Calculated properties

formula; symmetry; functional; quasiparticle band narrowing at the Fermi energy (G₀W₀ on top of r²SCAN) [%]; occupied bandwidth from G₀W₀ on top of r²SCAN [eV]; Z(EF) from r2SCAN-based G0W0
Sr4Se3; R-3m; G0W0@r2SCAN; -9; 1.96; 0.62
Bi2Ba2CsO7; I4mm; G0W0@r2SCAN; -10; 6.89; 0.627
HfSiS; P4/nmm; G0W0@r2SCAN; -4; 12.48; 0.745
Sn2TlSe3; P-3m1; G0W0@r2SCAN; -1; 8.03; 0.701
In3Te2Se2; C2/m; G0W0@r2SCAN; -4; 7.12; 0.70
Ti8Li5O16; P1; G0W0@r2SCAN; 0.00; 0.98; 0.537
Ca4S3; R-3m; G0W0@r2SCAN; -24; 2.35; 0.617
Sr2TaNb4O9; P4/mmm; G0W0@r2SCAN; -2; 9.45; 0.658
Bi6Ba6O17; Immm; G0W0@r2SCAN; -7; 6.92; 0.664
NaSn4S8; F-43m; G0W0@r2SCAN; -5; 0.59; 0.632
Hf4KSe8; R-3m; G0W0@r2SCAN; -3; 0.31; 0.614
Ta3Ba2O9; P-3m1; G0W0@r2SCAN; 0.00; 0.52; 0.632
Rb2Sb3Te6; C2/m; G0W0@r2SCAN; -1; 4.73; 0.652
Sb3Te2; R-3m; G0W0@r2SCAN; 0.00; 13.07; 0.75
K2BaBi3O9; P-3m1; G0W0@r2SCAN; -21; 14.39; 0.676